According to r²SCAN+U, Cu3MgV4O14 in P1 has a bulk modulus of 76 GPa.
At the DFT-r2SCAN level, a (1 1 0) slab of calcium lanthanum antimonide (CaLa2Sb2) in #139 (remark: on (110), next to Ca and La) shows an energy of H2O's fragments side by side in r2SCAN of -3.32 eV.
At the DFT-PBEsol level, a (10-10) slab of zirconium nitride (ZrN) in #194 shows a surface energy of 2.2 J/m².
At the DFT-r2SCAN level, Al8GeO14 in Pmc21 shows a magnetic moment of 0.0 μB per atom.
According to r²SCAN+rVV10, intermetallic Co3Pd5 in #123 has a bulk modulus of 194 GPa.
According to band alignment in G0W0 (on r²SCAN's bands), a Cs3Te2S(11-20) slab in #189 (remark: about 0.7 eV more on a face of like energy) has an ionisation energy by G0W0 of 4.03 eV and an electron affinity by G0W0 at the most stable face of 1.60 eV.
According to DFT-HSE06, ordered Mg0.5Hg0.5Se in #31 has a theoretical band gap of 1.3 eV.
At the BEEF-vdW level, intermetallic HoPdGa4 in #63 shows a density of 8.09 g/cm³ and a states at Fermi level of 0.29 per eV per atom.
At the the study of a defect (r²SCAN, against HSE06's band edges) level, a Sr substitutional on Lu in lutetium bismuth oxide (LuBi3O6) in #148 shows a defect's formation energy in mid-gap, under the growth that favours it of 0.31 eV.
At the r²SCAN+rVV10 level, a neutral Te vacancy defect in bismuth tin telluride (Bi2Sn2Te5) in #164 shows a change of the net moment by a vacancy of 0.00 μB.
According to DFT-r2SCAN, the (001) surface of Pd4Cu3 in C2/m (remark: perhaps lowered by a distortion) has a surface energy of 1.5 J/m².
According to the study of adsorption in HSE06 (starting from r²SCAN's structures), a 9R-MnBaO3(10-11) slab in #166 has an adsorption energy of H2O by HSE06 of -0.83 eV.